Calculated properties

α-cristobalite SiO2(101) surface with 4.9 single silanol groups per nm², band of the O-H stretch of weakly hydrogen-bonded OH bonded to Hf and Si (one mode per cell) at the reacting site after the step Al-O-H* + HfCl4 → Al-O-HfCl3* + HCl (earlier: AlMe3 monomer binds at O-H and loses Me as CH4, then H2O replaces the grafted group's Me with OH, releasing CH4 (twice)), 1.6 nm² surface cell
functional: r2SCAN+rVV10
remark: not checked against measurements; the product may have lower forms
infrared intensity (per cell, field normal to the surface): 5.2 km/mol

hydroxylated alpha-Al2O3 (0001) carrying 15.3 × 10¹⁴ bridging OH/cm², band of the C-C stretch of CH3 bonded to C (one mode per cell) at the reacting site after the step O-SiMe3* + ZnEt2 → O-ZnEt* + SiMe3Et (earlier: SiMe3(NMe2) binds at O-H and loses NMe2 as HNMe2), 1.4 nm² surface cell
functional: GGA-PBEsol
remark: not checked against measurements; another conformer than in r2SCAN+rVV10; the product may have lower forms; rough, from few k-points
infrared intensity (per cell, summed over both in-plane directions): 4.6 km/mol

clean Rh(111), band of the rock of CH3 bonded to In (the 2nd highest in wavenumber of 3 such; one mode per cell) at the reacting site after the step InMe3 → InMe2* + Me*, 1.0 nm² surface cell
functional: rev-vdW-DF2
remark: not checked against measurements; the product may have lower forms
infrared intensity (per cell, field normal to the surface): 0.0 km/mol

clean Ru(0001), band of the C-H stretch of CH bonded to two C and Ru (the lower in wavenumber of 2 such; 2 modes per cell) at the reacting site after the step aniline → NHPh* + H* (aniline dissociates at a bond to H), 1.0 nm² surface cell
functional: r2SCAN+rVV10
remark: not checked against measurements; the product may have lower forms
infrared intensity (per cell, field normal to the surface): 0.1 km/mol

H-passivated Si(111) surface with one H bonded to each top-layer Si, band of the scissor of CH2 bonded to C and N (mixed with the antisymmetric deformation of CH3 bonded to C; 2 modes per cell) at the reacting site after the step Si-H* + Hf(NEtMe)4 → Si-Hf(NEtMe)3* + HNEtMe, 1.2 nm² surface cell
functional: rev-vdW-DF2
remark: not checked against measurements; the product may have lower forms
infrared intensity (per cell, field normal to the surface): 0.7 km/mol

a-InGaZnO4 with 6.9 surface OH sites per nm², band of the O-H stretch of OH bonded to two Zn (one mode per cell) at the reacting site after the step O-H* + O-SiH2(NHtBu)* → (O)2SiH2* + tBuNH2 (earlier: SiH2(NHtBu)2 binds at O-H and loses NHtBu as tBuNH2), 1.2 nm² surface cell
functional: GGA-PBEsol
remark: not checked against measurements; one small patch, and a learned potential made the glass; the product may have lower forms; rough, from few k-points
infrared intensity (per cell, summed over both in-plane directions): 100 km/mol

(0001) face of beta-Si3N4 carrying 6.0 OH sites and 6.0 NH sites per nm², band of the Si-O stretch of O bonded to Hf and Si (mixed with the Hf-O stretch of O bonded to Hf and Si; one mode per cell) at the reacting site after the step O-H* + HfCl4 → O-HfCl3* + HCl, 1.5 nm² surface cell
functional: HSE06-D3(BJ)
remark: not checked against measurements; the product may have lower forms
infrared intensity (per cell, field normal to the surface): 360 km/mol

(2×1)-reconstructed Ge(100) surface with each dimer capped by one OH and one H and all OH on the same side of the row, band of the skeletal bend at Mo bonded to Cl and three O (the higher in wavenumber of 2 such; one mode per cell) at the reacting site after the step O-H* + MoO2Cl2 → O-MoO2Cl* + HCl, 1.3 nm² surface cell
functional: GGA-PBEsol
remark: not checked against measurements; the product may have lower forms; rough, from few k-points
infrared intensity (per cell, summed over both in-plane directions): 5.7 km/mol

clean Al(111), band of the symmetric Al-N stretch of N bonded to two Al and two C (mixed with the motion of the slab's own bonds; one mode per cell) at the reacting site after the step SiMe3* → SiMe2* + Me* (earlier: SiMe3(NMe2) dissociates at its bond to NMe2), 1.1 nm² surface cell
functional: rev-vdW-DF2
remark: not checked against measurements; the product may have lower forms
infrared intensity (per cell, field normal to the surface): 1.9 km/mol

uncovered MgO(100), band of the skeletal bend at N bonded to two C and Mg (mixed with the Mg-N stretch of N bonded to two C and Mg; rock of CH3 bonded to N; one mode per cell) at the reacting site after the step SiMe3(NMe2) → SiMe3* + NMe2*, 1.4 nm² surface cell
functional: HSE06-D3(BJ)
remark: not checked against measurements; the product may have lower forms
infrared intensity (per cell, field normal to the surface): 8.8 km/mol

bare Ir(111), band of the bend of CH bonded to two C and Ir (mixed with the bend of CH bonded to two C and Pt; C-C stretch of CH bonded to two C and Pt; the highest in wavenumber of 6 such; one mode per cell) at the reacting site after the step Pt(MeCp)Me3 → Pt(MeCp)Me2* + Me*, 1.0 nm² cell
functional: rev-vdW-DF2
remark: not checked against measurements; other bonds also changed, which the equation doesn't show; the product may have lower forms
infrared intensity (per cell, field normal to the surface): 1.1 km/mol

O/Mo(110) (2×1), 0.5 ML in threefold hollow sites, band of the symmetric C-H stretch of CH3 bonded to Si (3 modes per cell) at the reacting site after the step SiMe3(NMe2) → SiMe3* + NMe2*, 1.1 nm² surface cell
functional: r2SCAN+rVV10
remark: not checked against measurements; the product may have lower forms
infrared intensity (per cell, field normal to the surface): 9.0 km/mol

(001) facet of monoclinic HfO2 hydroxylated to 7.6 bridging OH sites per nm², band of the bend of OH bonded to two Hf (mixed with the antisymmetric Hf-O stretch of O bonded to three Hf; the 4th highest in wavenumber of 4 such; one mode per cell) at the reacting site after the step O-H* + O-HfCl3* → (O)2HfCl2* + HCl (earlier: HfCl4 binds at O-H and loses Cl as HCl; one surface proton had also moved), 1.1 nm² surface cell
functional: rev-vdW-DF2
remark: not checked against measurements; the product may have lower forms
infrared intensity (per cell, field normal to the surface): 15 km/mol